DFT results

Within LAK on r2SCAN geometries, a Zn atom (neighbours O at 1.94, 2.01 and 2.14 Å; nearest metal Ga at 2.87 Å; 2.02 Å from the defect) with the most spin in its sphere at an O vacancy (charge +1; the missing O was bonded to 2 In and 2 Zn; nearest metals Zn at 2.0 Å, Zn at 2.0 Å, In at 2.5 Å, In at 2.7 Å and Zn at 2.8 Å) in amorphous multicomponent oxide with In, Ga and Zn cations in a mole ratio of 5:1:3 (remark: a learned potential made the glass; it may ionize in a larger cell; this form is never the stable one in HSE06) is found to have a s-projected atomic spin population (PAW sphere) of 0.085 electrons, an on-site p spin magnetisation within the PAW radius of 0.054 electrons and a d component of the site-projected spin magnetisation (PAW sphere) of -0.003 electrons.
Within GGA-PBEsol, Mg-substituted wurtzite BeO (8.33% cation-site substitution) (fully relaxed Be<sub>44</sub>Mg<sub>4</sub>O<sub>48</sub> supercell, one special quasi-random structure) (remark: not checked against measurements) is found to have a square of the thickness-mode electromechanical coupling factor k<sub>t</sub> of 2.0 %.
A surface Al atom (bonded to 6 Ru and 3 Al, and to Ti of the adsorbate; 0.1 Å below the adsorbate-free surface's top heavy atom; one of 2 alike) beside reacted TiCl4 (split into Cl3Ti (on Al and Ru) and Cl (on Al and Ru)) on clean RuAl(110) surface (surface coverage 1.00 nm⁻²) was studied in r2SCAN on r2SCAN+rVV10 geometries (remark: other products may be lower), where its ground-state partial charge on Al from Bader analysis equals 1.83 e and its Al Bader charge (core-hole state, incl. hole charge) equals 0.42 e.
Within ωB97X-D3(BJ), the gas-phase protolysis IrF6 + (CH3)3CNH2 → Ir((CH3)3CNH)F5 + HF (remark: spin-contaminated) is found to have a reaction entropy ΔS<sub>r</sub> (298 K, 1 bar) of -8.9 J/(mol K) and a ΔZPE of reaction of -11.4 kJ/mol.
The reaction O-H* + AlMe2(OiPr) → O-AlMe2* + iPrOH (first ligand exchange) on α-cristobalite SiO2(101) with 4.9 single silanols per nm² (1.63 nm² cell) was studied in RPBE//r2SCAN+rVV10 (remark: r2SCAN+rVV10 missed its lab check on barriers), where its reaction barrier with respect to the adsorbed initial state equals 0.26 eV, its transition-state energy relative to the separated reactants equals -0.05 eV, its reverse barrier from the adsorbed products equals 0.89 eV and its effective barrier with desorption included (largest climb from any state to a later one along the reaction path) equals 0.58 eV.
Within rev-vdW-DF2//r2SCAN+rVV10, the reaction O(surface) + 1/2 S2(g) → S(surface) + 1/2 O2(g) on rearranged form of bare monoclinic HfO2(001), after replacing 5.7 O per nm² by S (simulation cell with a 1.05 nm² cross-section parallel to the surface) (remark: not checked against measurements; a rebuilt layer, which a real surface needn't reach) is found to have a mean energy change of the reaction on going from zero to this coverage of 1.64 eV.
The reaction HfCl4 → HfCl3* + Cl* at a full inhibitor layer of benzaldehyde (bound by benzaldehyde → C7H5O* + ½ H2; 2.0 per nm²) on bare W(110) (1.48 nm² cell) was studied in r2SCAN+rVV10 (remark: not checked against measurements; the inhibitors move aside, over an unknown barrier), where its energy of the adsorbed products relative to the separated reactants equals -1.67 eV.
Within r²SCAN, a Zn atom (neighbours O at 1.95, 1.98, 2.01 and 2.06 Å; H at 1.81 Å; nearest metal Ga at 2.89 Å; 1.81 Å from the defect) at interstitial H (charge 0; as H on metal; nearest metals Zn at 1.8 Å, Zn at 2.3 Å, Zn at 2.4 Å, Ga at 2.7 Å and Ga at 2.8 Å) in Ga-Zn-O in the amorphous phase (Ga:Zn at. ratio 1:2) (remark: a learned potential made the glass; the structure isn't a minimum in HSE06; the isotropic part lacks core polarization; this form is never the stable one in HSE06) is found to have a ⁶⁷Zn isotropic hf coupling of -27.9 MHz, a ⁶⁷Zn HFC tensor principal value of least magnitude of -15.2 MHz, a principal value of A(⁶⁷Zn) with the second-largest magnitude of -29.8 MHz and a ⁶⁷Zn hyperfine principal value (largest in magnitude) of -38.7 MHz.